First-principles data

r2SCAN+rVV10 predicts that atomic S adsorbed on α-cristobalite SiO2(101) with 2.4 OSiMe3 and 2.4 OH per nm² (coverage 0.61 per nm²) (remark: distant slab atoms move, so it may depend on the cell's size; one of several forms of this termination; at best metastable, as a reacted form is lower in r2SCAN+rVV10) has an energy cost of deforming the surface to its adsorbed geometry of 0.65 eV, an interaction energy of the deformed adsorbate and surface of -1.31 eV, a change in nonlocal dispersion energy on adsorption of -0.19 eV, a change in zero-point energy upon adsorption of 0.04 eV and a maximum harmonic frequency of the adsorbate of 341 cm-1.